Computed values

Ba₈CdF₃₂Ni₇ (P1) was studied in r²SCAN+U, where its volume per atom equals 14.9 Å^3/atom. AlCa₇O₄₈Ru₁₆ (Cm) was studied in r2SCAN, where its volume per atom equals 12.3 Å^3/atom. Within r2SCAN, Al₂PdRu (P4/mmm) is found to have a volume per atom of 13.7 Å^3/atom. CaCu₂Si (Pnma) was studied in r2SCAN, where its volume per atom equals 16.6 Å^3/atom. Within r²SCAN+rVV10, GaKTe (Cmcm) is found to have a volume per atom of 31.8 Å^3/atom. Within revTPSS, Sc4CoZn3 (P4/mmm) is found to have a volume per atom of 17.3 Å^3/atom. Within r2SCAN, Ca₄Cu₃Si (Pmm2) is found to have a volume per atom of 24.0 Å^3/atom. Within r²SCAN+rVV10, GeLa₂S (I4₁/amd) is found to have a volume per atom of 28.0 Å^3/atom.